Q: What does DFT-r2SCAN give for MgCN₃H₃ in P6₃/m, No. 176?
A: The density is 2.15 g/cm³, the energy above competing phases is 22 meV/atom and the cohesive energy is 4.36 eV/atom.

Task: estimate the r²SCAN+rVV10 result for UMn₆Sn₆ in P6/mmm, No. 191.
Answer: density 8.43 g/cm³, energy above competing phases 9 meV/atom, cohesive energy 3.79 eV/atom and states at Fermi level 0.60 per eV per atom

Task: estimate the DFT-PBE result for Cu₂BeBS₄ in I4̄, No. 82.
Answer: density 3.75 g/cm³, energy above competing phases 4 meV/atom, cohesive energy 4.15 eV/atom and states at Fermi level 0.76 per eV per atom

Task: estimate the r²SCAN+U result for NaMnB₂O₅ in P1̄, No. 2.
Answer: density 3.17 g/cm³ and energy above competing phases 62 meV/atom

Q: What does DFT-r2SCAN give for YMnC in P4₂/nnm, No. 134?
A: The density is 5.20 g/cm³, the cohesive energy is 5.32 eV/atom and the states at Fermi level is 0.541 per eV per atom.

Q: What does DFT-r2SCAN give for LiAlSi2O6 in C2/c?
A: The density is 3.17 g/cm³ and the cohesive energy is 6.18 eV/atom.
Experimentally, it has a density of 3.2 g/cm³ (spodumene, specific gravity of mineral).

Q: What does DFT-r2SCAN give for KCrAs₂Se₇ in C2, No. 5?
A: The density is 4.01 g/cm³, the energy above competing phases is 65 meV/atom and the cohesive energy is 2.95 eV/atom.

Task: estimate the DFT-r2SCAN result for K₂Na₂BeP₂ in R3̄m, No. 166.
Answer: density 1.67 g/cm³, energy above competing phases 46 meV/atom and cohesive energy 2.54 eV/atom

Task: estimate the DFT-r2SCAN result for CaNi₂PtO₆ in C2, No. 5.
Answer: density 6.01 g/cm³ and cohesive energy 4.83 eV/atom

Q: What does r²SCAN+U give for V₂ReO₆ in P4₂/mnm, No. 136?
A: The density is 6.82 g/cm³, the energy above competing phases is 8 meV/atom and the states at Fermi level is 0.41 per eV per atom.

Q: What does DFT-PBEsol give for LiPd₂ in Fd3̄m, No. 227?
A: The density is 7.52 g/cm³ and the states at Fermi level is 0.47 per eV per atom.

Q: What does DFT-r2SCAN give for NaRh₂As₂ in I4/mmm, No. 139?
A: The density is 6.54 g/cm³, the cohesive energy is 4.16 eV/atom and the states at Fermi level is 0.30 per eV per atom.